Computed values

When Se_O in α-alumina (space group R-3c) (total magnetic moment 1 μB for q = +1 and 0 μB for q = 0) is calculated with DD-r2SCAN (remark: one charge is never the lowest (negative U); such values missed their lab check), the Eem for electron capture at q = +1 (vertical, if radiative) is 5.53 eV, the vertical absorption energy for exciting an electron from the defect at charge 0 to the conduction band is 8.05 eV, the vertical emission energy for radiative capture of a hole by the defect in charge state 0 is 2.10 eV and the vertical optical ionization energy, hole to the valence band, initial charge state +1 is 4.61 eV.
We ran PBE0-D3(BJ)//ωB97X-D3(BJ) on gaseous ReF2 (name: rhenium difluoride) (remark: the doublet is spin-contaminated, so the true gap may differ much) and found that its electronic energy difference, doublet minus sextet is 0.84 eV.
We ran r2SCAN on a Zn atom (bonded to 5 O at 1.94 to 2.45 Å) in amorphous Ga-Zn oxide (Ga:Zn = 1:2) (defect-free, quenched sample 1) (remark: such values missed their lab check; a learned potential made the glass) and found that its C_Q(⁶⁷Zn) is -13.7 MHz and its EFG asymmetry parameter η is 0.58.
We ran r2SCAN+rVV10 on wurtzite Al0.83Sc0.17N with In on 2.08% of the cation sites (stress-free, one quasi-random Al39Sc8InN48 cell, single domain) (remark: not checked against measurements) and found that its e33 piezoelectric coefficient is 1.89 C/m², its e31 piezoelectric coefficient is -0.67 C/m², its e15 piezoelectric coefficient is -0.31 C/m² and its e31,f is -1.49 C/m².
We ran r2SCAN+rVV10 on tricarbonyl(2,3-dimethylbutadiene)ruthenium adsorbed on a full inhibitor layer of ethanol (bound by EtOH → C2H5O* + ½ H2; 5.7 per nm²) on clean Ru(0001) surface (supercell area of 1.57 nm²) (remark: not checked against measurements) and found that its molecular ΔE_ads (negative for binding) is -0.49 eV.
We ran PBEsol on HSE06 geometries on Va_Si-H_i in 4H-silicon carbide (4H polytype, charge -1, spin 1, on the hexagonal site of Si, about C3v symmetry, nucleus: C with 4 Si at 1.88 to 1.90 Å, 2.97 Å from the atom with the most spin, mean of 3 alike) and found that its isotropic HFCC for ¹³C is 4.33 MHz, its anisotropic ¹³C HFC A_aniso (A∥ = A_iso + 2A_aniso) is 1.43 MHz and its spin-up minus spin-down electron count in the atom's Voronoi cell is 0.026 electrons.
We ran rev-vdW-DF2 on the NiCl2 + SiCl3 → NiCl + SiCl4 reaction with all species adsorbed on Si-terminated NiSi2(111) (remark: this method puts whole depositions too far uphill) and found that its reaction energy relative to isolated adsorbed species, without coadsorbate interactions is 0.17 eV.
We ran PBE0-D3(BJ)//ωB97X-D3(BJ) on the gas-phase dissociative electron attachment e⁻ + MoO2(acac)2 → MoO(acac)2⁻ + O (acac: acetylacetonato) (remark: not checked against measurements; a ground state's spin is unsure) and found that its thermodynamic threshold energy at 0 K is 4.39 eV.
We ran r2SCAN on F_O-Va_O in monoclinic zirconia (charge +1, on the O site with 4 Zr at 2.15 to 2.27 Å and the O site with 3 Zr at 2.05 to 2.16 Å, atom: O with 4 Zr at 2.13 to 2.33 Å, 2.6 Å from the defect) and found that its O Bader charge q (ground state) is -1.37 e and its defect-induced change in the Bader charge on oxygen is -0.01 e.
When an interstitial O2 molecule in amorphous InGaZnO4 (cooled at 3 K/ps) (at a site beside a void where it rests at charge 0 as a triplet O2 molecule, with O bonded to In at 2.58 Å, and O bonded to no metal, Fermi level at the conduction band minimum, against O2 gas) is calculated with DD-PBE0 (remark: a learned potential made the glass; not checked against measurements, and a related check on crystals missed; without dispersion; one site in one model), the defect formation energy, q = 0 is 1.25 eV, the defect formation energy, q = -1 is -0.12 eV and the defect formation energy, q = -2 is -1.21 eV.
We ran r2SCAN+rVV10//rev-vdW-DF2 on *CH3NH → *CH3N + *H on Mo5Si3(110) (Si-terminated) (remark: the same calculation in rev-vdW-DF2 missed its lab check) and found that its forward barrier Ea,fwd, referenced to the adsorbed reactant is 1.28 eV.
When a bilayer of α-In2Se3-type Ga2Se3 (fourfold side up) on α-In2Se3-type Ga2Se3 (fourfold side down) sliding from AbBcA BcAaB to AbBcA CaBbC stacking (stacking written from the bottom layer up, anion sites capitalized) is calculated with optB86b-vdW (remark: not checked against measurements), the lattice constant a (taken from the isolated layer and kept fixed) is 3.800 Å.
When the gas-phase dissociative electron attachment e⁻ + Hf(vinyl)4 → Hf(vinyl)3 + C2H3⁻ is calculated with r2SCAN-D4//ωB97X-D3(BJ) (remark: not checked against measurements), the thermodynamic threshold energy at 0 K is 3.00 eV.
We ran transition-state theory on r2SCAN+rVV10 on the reaction Al-O + NH3 → Al-NH2 + H-O of one molecule with one Al-O bond in vitreous Zr2Al2O7 (for cleavage of one 1.79 Å bond chosen for its low final-state energy, with attack on Al bound to 4 O and the leaving O bridging 2 Al and 1 Zr at 112° and 135° to the cleaved bond) (remark: not checked against measurements; a learned potential made the glass; other bonds change too; may be several orders of magnitude too high; the search is unsure in glasses with a metal; includes the molecule's move from another atom, where it may react more easily; rough, as the saddle's unstable mode wasn't resolved; the attacked bond doesn't fully break; no tunnelling or back reaction) and found that its common logarithm of the rate constant in s⁻¹ at T = 25 °C, given a molecule neighboring the bond is -1.7.
We ran r2SCAN+rVV10 on a shorted capacitor of wurtzite GaN (0001) between Mo-ended MoN(0001) electrodes (8 cation planes thick, NiAs-type MoN strained to fit the film, single domain, planes counted from the interface that the polarization points away from) (remark: not checked against measurements; an interface reacted) and found that its layer-resolved out-of-plane cation–anion polar shift (cation layer 7) is 0.67 Å and its layer-resolved out-of-plane cation–anion polar shift (cation layer 8) is -1.09 Å.
When the gas-phase dissociative ionization e⁻ + RuHF2 → RuHF⁺ + F + 2 e⁻ is calculated with PBE0-D3(BJ)//ωB97X-D3(BJ) (remark: not checked against measurements), the thermodynamic threshold energy at 0 K is 13.66 eV.